Calculated properties

At the r2SCAN level, ZrTi5N4 (space group C2/m) shows an enthalpy of formation of -1.59 eV/atom.
At the r²SCAN+rVV10 level, Sr3Si2As4 (space group C2/c) shows an enthalpy of formation of -1.01 eV/atom.
According to r²SCAN+rVV10, HoCrO4Br (space group C2/m) has an enthalpy of formation of -2.48 eV/atom.
According to r2SCAN, La3Rh7As4 (space group C2/m) has an enthalpy of formation of -0.93 eV/atom.
At the HSE06+D3 level, CuPt-ordered GaAlAs2 shows an enthalpy of formation of -0.48 eV/atom.
At the r²SCAN+rVV10 level, Zn3BeSe4 (space group I-42m) shows an enthalpy of formation of -0.85 eV/atom.
At the r²SCAN+rVV10 level, MnNi4 (space group Cmmm) shows an enthalpy of formation of -0.16 eV/atom.
At the r²SCAN+rVV10 level, CeAl2Ge2 (space group P-3m1) shows an enthalpy of formation of -0.50 eV/atom.
According to r2SCAN, PrAsO4 (space group I41/a) has an enthalpy of formation of -2.56 eV/atom.
At the r2SCAN level, GdCoGa2 (space group Cmcm) shows an enthalpy of formation of -0.47 eV/atom.
According to HSE06+D3, Cd5OS4 (space group I-4m2) has an enthalpy of formation of -0.77 eV/atom.
At the r²SCAN+rVV10 level, CdSnSbP (space group I212121) shows an enthalpy of formation of -0.07 eV/atom.